Simulation summary

- Sc2PdGa (Pmma): DFT (r2SCAN) unscreened Drude plasma frequency ħω_p 3.98 eV, lowest bare plasma energy over all polarisations 2.34 eV, lowest-energy plasmon 12.92 eV, solar energy absorption of an opaque layer 46 %, luminous transmittance of a 10 nm thick film 29 %, bandwidth of hyperbolic dispersion 0.00 eV
- CrCo₅Al₄ (P4/mmm): DFT (r2SCAN) unscreened Drude plasma frequency ħω_p 3.03 eV, lowest bare plasma energy over all polarisations 2.64 eV, lowest-energy plasmon 18.53 eV, solar energy absorption of an opaque layer 47 %, luminous transmittance of a 10 nm thick film 24 %, bandwidth of hyperbolic dispersion 0.00 eV
- Ca₆Ag₂Ga (Fmmm): DFT (r2SCAN) unscreened Drude plasma frequency ħω_p 3.04 eV, lowest bare plasma energy over all polarisations 2.37 eV, lowest-energy plasmon 3.53 eV, extent of the optically clear region above the plasmon energy 0.00 eV, −ε′/ε″ (633 nm) 1.9, solar energy absorption of an opaque layer 29 %
- TiRhPdSn (I-4m2): DFT (r2SCAN) unscreened Drude plasma frequency ħω_p 1.85 eV, lowest bare plasma energy over all polarisations 1.59 eV, lowest-energy plasmon 13.75 eV, solar energy absorption of an opaque layer 47 %, luminous transmittance of a 10 nm thick film 20 %, bandwidth of hyperbolic dispersion 0.00 eV
- Ba₂ZnSn₂ (C2/m): DFT (r2SCAN) unscreened Drude plasma frequency ħω_p 1.61 eV, lowest bare plasma energy over all polarisations 0.82 eV, lowest-energy plasmon 10.06 eV, solar energy absorption of an opaque layer 56 %, luminous transmittance of a 10 nm thick film 29 %, bandwidth of hyperbolic dispersion 0.08 eV
- Pd₈Au₂Te (Immm): DFT (r2SCAN) unscreened Drude plasma frequency ħω_p 4.07 eV, lowest bare plasma energy over all polarisations 3.56 eV, −ε′/ε″ (633 nm) 0.46, solar energy absorption of an opaque layer 35 %, luminous transmittance of a 10 nm thick film 28 %, bandwidth of hyperbolic dispersion 0.00 eV
- CaPt₅Sb₂ (Immm): DFT (r2SCAN) unscreened Drude plasma frequency ħω_p 3.61 eV, lowest bare plasma energy over all polarisations 3.47 eV, lowest-energy plasmon 13.76 eV, −ε′/ε″ (633 nm) 0.23, solar energy absorption of an opaque layer 42 %, luminous transmittance of a 10 nm thick film 28 %
- WFe₄Ni (F4̄3m): DFT (r2SCAN) unscreened Drude plasma frequency ħω_p 3.58 eV, lowest-energy plasmon 16.09 eV, −ε′/ε″ (633 nm) 0.13, solar energy absorption of an opaque layer 37 %, luminous transmittance of a 10 nm thick film 17 %, avg. Im ε_inter for λ from 800 to 2500 nm 59
- YAu₄Zn₃ (R3̄m): DFT (r2SCAN) unscreened Drude plasma frequency ħω_p 6.40 eV, lowest bare plasma energy over all polarisations 4.91 eV, lowest-energy plasmon 12.09 eV, −ε′/ε″ (633 nm) 1.2, solar energy absorption of an opaque layer 26 %, luminous transmittance of a 10 nm thick film 30 %
- Sc₅AsTe₅ (C2/m): r²SCAN+rVV10 unscreened Drude plasma frequency ħω_p 3.07 eV, lowest bare plasma energy over all polarisations 2.68 eV, lowest-energy plasmon 1.01 eV, extent of the optically clear region above the plasmon energy 0.00 eV, solar energy absorption of an opaque layer 65 %, luminous transmittance of a 10 nm thick film 43 %
- Y₈Ge₃TeSe₄ (R3̄m): r²SCAN+rVV10 unscreened Drude plasma frequency ħω_p 3.55 eV, lowest-energy plasmon 16.07 eV, solar energy absorption of an opaque layer 62 %, luminous transmittance of a 10 nm thick film 45 %, bandwidth of hyperbolic dispersion 0.00 eV, avg. Im ε_inter for λ from 800 to 2500 nm 4.6
- YMn₂Si₂C (P4/mmm): DFT (r2SCAN) unscreened Drude plasma frequency ħω_p 3.52 eV, lowest-energy plasmon 16.79 eV, solar energy absorption of an opaque layer 45 %, luminous transmittance of a 10 nm thick film 28 %, avg. Im ε_inter for λ from 800 to 2500 nm 33
- rocksalt EuS (Fm3̄m): r²SCAN+rVV10 unscreened Drude plasma frequency ħω_p 1.13 eV, lowest-energy plasmon 12.18 eV, solar energy absorption of an opaque layer 76 %, luminous transmittance of a 10 nm thick film 78 %, avg. Im ε_inter for λ from 800 to 2500 nm 9.4
- Ag5Zn6Al (Immm): DFT (r2SCAN) unscreened Drude plasma frequency ħω_p 8.02 eV, lowest bare plasma energy over all polarisations 7.45 eV, lowest-energy plasmon 9.99 eV, −ε′/ε″ (633 nm) 1.1, solar energy absorption of an opaque layer 20 %, luminous transmittance of a 10 nm thick film 20 %
- Mg₅Au₄Ge (P4/mmm): DFT (r2SCAN) unscreened Drude plasma frequency ħω_p 8.14 eV, lowest bare plasma energy over all polarisations 7.09 eV, lowest-energy plasmon 9.39 eV, −ε′/ε″ (633 nm) 2.5, solar energy absorption of an opaque layer 13 %, luminous transmittance of a 10 nm thick film 27 %
- Ca4ScHf3As8 (R-3m): DFT (r2SCAN) unscreened Drude plasma frequency ħω_p 2.53 eV, lowest bare plasma energy over all polarisations 1.97 eV, lowest-energy plasmon 16.69 eV, solar energy absorption of an opaque layer 60 %, luminous transmittance of a 10 nm thick film 36 %, bandwidth of hyperbolic dispersion 0.00 eV
- Ca₂LaZn₂Ge₂ (R3̄m): r²SCAN+rVV10 unscreened Drude plasma frequency ħω_p 2.40 eV, lowest bare plasma energy over all polarisations 1.86 eV, lowest-energy plasmon 12.44 eV, solar energy absorption of an opaque layer 53 %, luminous transmittance of a 10 nm thick film 31 %, bandwidth of hyperbolic dispersion 0.00 eV
- La2Pd5Zn4 (Fmmm): DFT (r2SCAN) unscreened Drude plasma frequency ħω_p 3.26 eV, lowest bare plasma energy over all polarisations 2.59 eV, lowest-energy plasmon 9.29 eV, −ε′/ε″ (633 nm) 0.22, solar energy absorption of an opaque layer 39 %, luminous transmittance of a 10 nm thick film 29 %
- Ba₂BiS₃ (Immm): r²SCAN+rVV10 unscreened Drude plasma frequency ħω_p 2.30 eV, lowest bare plasma energy over all polarisations 0.12 eV, lowest-energy plasmon 1.60 eV, interband absorption onset energy 3.07 eV, extent of the optically clear region above the plasmon energy 1.47 eV, solar energy absorption of an opaque layer 66 %
- YAu₈Al₂ (C2/m): DFT (r2SCAN) unscreened Drude plasma frequency ħω_p 5.07 eV, lowest bare plasma energy over all polarisations 3.87 eV, −ε′/ε″ (633 nm) 0.53, solar energy absorption of an opaque layer 32 %, luminous transmittance of a 10 nm thick film 23 %, bandwidth of hyperbolic dispersion 0.00 eV
- Ba₃In₃Al₂ (Cmcm): DFT (r2SCAN) unscreened Drude plasma frequency ħω_p 2.13 eV, lowest bare plasma energy over all polarisations 1.68 eV, lowest-energy plasmon 10.39 eV, solar energy absorption of an opaque layer 46 %, luminous transmittance of a 10 nm thick film 20 %, bandwidth of hyperbolic dispersion 0.00 eV
- BaCa4Si3 (P4/mmm): DFT (r2SCAN) unscreened Drude plasma frequency ħω_p 1.53 eV, lowest bare plasma energy over all polarisations 0.90 eV, lowest-energy plasmon 11.80 eV, solar energy absorption of an opaque layer 64 %, luminous transmittance of a 10 nm thick film 34 %, bandwidth of hyperbolic dispersion 0.00 eV
- AgZnAl (P3m1): DFT (r2SCAN) unscreened Drude plasma frequency ħω_p 6.58 eV, lowest bare plasma energy over all polarisations 6.03 eV, lowest-energy plasmon 11.50 eV, −ε′/ε″ (633 nm) 1.0, solar energy absorption of an opaque layer 19 %, luminous transmittance of a 10 nm thick film 13 %
- Ba₂Cu₃Zn (Fmmm): DFT (r2SCAN) unscreened Drude plasma frequency ħω_p 4.13 eV, lowest bare plasma energy over all polarisations 3.31 eV, lowest-energy plasmon 6.50 eV, −ε′/ε″ (633 nm) 0.68, solar energy absorption of an opaque layer 39 %, luminous transmittance of a 10 nm thick film 39 %
- CaNiZn (P63/mmc): DFT (r2SCAN) unscreened Drude plasma frequency ħω_p 5.47 eV, lowest bare plasma energy over all polarisations 4.32 eV, lowest-energy plasmon 6.03 eV, −ε′/ε″ (633 nm) 0.39, solar energy absorption of an opaque layer 36 %, luminous transmittance of a 10 nm thick film 29 %
- Ba₂Zn₄SnSi₃ (P4mm): DFT (r2SCAN) unscreened Drude plasma frequency ħω_p 3.43 eV, lowest bare plasma energy over all polarisations 2.35 eV, lowest-energy plasmon 12.55 eV, solar energy absorption of an opaque layer 48 %, luminous transmittance of a 10 nm thick film 20 %, bandwidth of hyperbolic dispersion 0.00 eV
- InSn5Se6 (C2/m): r²SCAN+rVV10 unscreened Drude plasma frequency ħω_p 2.83 eV, lowest bare plasma energy over all polarisations 2.66 eV, lowest-energy plasmon 15.40 eV, solar energy absorption of an opaque layer 45 %, luminous transmittance of a 10 nm thick film 12 %, bandwidth of hyperbolic dispersion 0.00 eV
- Zr₆IrGa₂ (P6̄2m): DFT (r2SCAN) unscreened Drude plasma frequency ħω_p 3.88 eV, lowest bare plasma energy over all polarisations 2.66 eV, lowest-energy plasmon 15.66 eV, solar energy absorption of an opaque layer 43 %, luminous transmittance of a 10 nm thick film 23 %, bandwidth of hyperbolic dispersion 0.00 eV
- HfNbS₄ (C2/m): r²SCAN+rVV10 unscreened Drude plasma frequency ħω_p 3.25 eV, lowest bare plasma energy over all polarisations 1.11 eV, lowest-energy plasmon 1.19 eV, extent of the optically clear region above the plasmon energy 0.06 eV, solar energy absorption of an opaque layer 65 %, luminous transmittance of a 10 nm thick film 44 %
- Ca₂IrIn₈ (P4/mmm): DFT (r2SCAN) unscreened Drude plasma frequency ħω_p 4.74 eV, lowest bare plasma energy over all polarisations 3.82 eV, lowest-energy plasmon 11.86 eV, −ε′/ε″ (633 nm) 0.66, solar energy absorption of an opaque layer 27 %, luminous transmittance of a 10 nm thick film 18 %
- Ag5Al (P2/m): DFT (r2SCAN) unscreened Drude plasma frequency ħω_p 7.51 eV, lowest bare plasma energy over all polarisations 7.12 eV, −ε′/ε″ (633 nm) 2.3, solar energy absorption of an opaque layer 19 %, luminous transmittance of a 10 nm thick film 38 %, bandwidth of hyperbolic dispersion 0.00 eV
- MgZrP₂ (R3̄m): DFT (r2SCAN) unscreened Drude plasma frequency ħω_p 2.50 eV, lowest bare plasma energy over all polarisations 2.32 eV, lowest-energy plasmon 0.58 eV, extent of the optically clear region above the plasmon energy 0.35 eV, −ε′/ε″ (633 nm) 0.22, solar energy absorption of an opaque layer 57 %